r2SCAN meta-GGA run on mercury(II) fluoride [Pnma] finished: average high-frequency dielectric constant = 3.787, direction-averaged n(0) = 1.946
r2SCAN+D3(BJ)-ATM run on Li4H2O2BrCl [Pm] finished: average high-frequency dielectric constant = 2.779, direction-averaged n(0) = 1.667
r2SCAN meta-GGA run on Na2HgSe2 [I4/mmm] finished: average high-frequency dielectric constant = 4.136, direction-averaged n(0) = 2.034
HLE16 run on Sc2HfO5 [C2/c] finished: average high-frequency dielectric constant = 4.378, direction-averaged n(0) = 2.092
GGA-PBEsol run on Rb3Cu2I5 [Immm] finished: average high-frequency dielectric constant = 4.373, direction-averaged n(0) = 2.091
SG4 run on Be2Zn2TeS3 [Pm] finished: average high-frequency dielectric constant = 6.492, direction-averaged n(0) = 2.548
GGA-PBEsol run on BeHgZnS3 [Imm2], under biaxial strain of +1.5% in the (100) plane, other dimensions fixed (remark: doubtful) finished: average high-frequency dielectric constant = 7.114, direction-averaged n(0) = 2.667
r2SCAN+D3(BJ) run on NaYAs2O7 [C2] finished: average high-frequency dielectric constant = 2.896, direction-averaged n(0) = 1.702
GGA-PBEsol run on Zn2AsBr [P-4m2] (remark: doubtful) finished: average high-frequency dielectric constant = 7.787, Tr(κL)/3 at 300 K = 1.741 W/m·K, lattice thermal conductivity perpendicular to the c axis at 300 K = 2.085 W/m·K, c-axis lattice thermal conductivity at 300 K = 1.053 W/m·K, direction-averaged lattice contribution to the thermal conductivity at 300 K with every element isotopically pure = 1.757 W/m·K, direction-averaged n(0) = 2.791
GGA-PBEsol run on ScZn2SbS6 [R3] (remark: doubtful) finished: average high-frequency dielectric constant = 14.23, direction-averaged n(0) = 3.773
r2SCAN+D3(BJ)-ATM run on NaLa2TaS4O2 [P1] finished: average high-frequency dielectric constant = 5.813, direction-averaged n(0) = 2.411
GGA-PBEsol run on MgTe [P42/mnm], at 1.5 GPa finished: average high-frequency dielectric constant = 5.407, direction-averaged n(0) = 2.325, optical anisotropy Δn (ne − no) = 0.002
r2SCAN meta-GGA run on In2AlGa2P4As [Cm] finished: average high-frequency dielectric constant = 9.480, direction-averaged n(0) = 3.079
SOGGA run on HfSnO4 [C2/c] finished: average high-frequency dielectric constant = 4.940, direction-averaged n(0) = 2.223
N12 run on CuSc2AsS2 [I-4m2] (remark: doubtful) finished: average high-frequency dielectric constant = 8.337, direction-averaged n(0) = 2.887
r2SCAN meta-GGA run on Ba3SrSSe3 [Pmmm] finished: average high-frequency dielectric constant = 4.657, direction-averaged n(0) = 2.158
GGA-PBEsol run on HfTiSn2C4 [P3m1], -3% (11-20) biaxial strain (remark: doubtful) finished: average high-frequency dielectric constant = 12.33, direction-averaged n(0) = 3.511
r2SCAN meta-GGA run on NaSr2InI2Br4 [P1] finished: average high-frequency dielectric constant = 3.252, direction-averaged n(0) = 1.803
GGA-PBEsol run on AlIn3P4 [P-43m], under uniaxial strain of -1% in the [111] direction (remark: doubtful) finished: average high-frequency dielectric constant = 10.26, direction-averaged n(0) = 3.202
r2SCAN meta-GGA run on Fr3Cs3H2F4 [C2/m] finished: average high-frequency dielectric constant = 2.572, direction-averaged n(0) = 1.604
GGA-PBEsol run on Be3ZnCd2S4Se2 [P1] finished: average high-frequency dielectric constant = 6.331, direction-averaged n(0) = 2.516
r2SCAN meta-GGA run on MgGa2S3Te [P1] finished: average high-frequency dielectric constant = 5.519, direction-averaged n(0) = 2.349
GGA-PBEsol run on vacancy-ordered double perovskite cesium tin(IV) bromide (remark: doubtful) finished: average high-frequency dielectric constant = 3.640, direction-averaged n(0) = 1.908
GGA-PBEsol run on CsIrTe2 [R-3m] (remark: doubtful) finished: average high-frequency dielectric constant = 13.48, direction-averaged n(0) = 3.671